First-principles data

Cs4Rb3NaF8 (#166); r2SCAN shifted to the HSE06 gap; direct absorption edge (α = 1 μm⁻¹) 7.54 eV; calculated blueshift of the absorption onset from the bandgap 0.25 eV; direct absorption edge (α = 10 μm⁻¹) 8.35 eV; direct-transition absorption coefficient α(589 nm) 0.00 per μm; maximum theoretical PV efficiency for a 0.5-micrometer-thick absorber (direct absorption only) 0.0 %
NiPt3Al (#63); r2SCAN meta-GGA; density of electronic states at ε_F 0.56 per eV per atom